Simulation summary

Compound, Space group, Method, Compression modulus [GPa]
Cd4OS3, Pmn21, r2SCAN, 70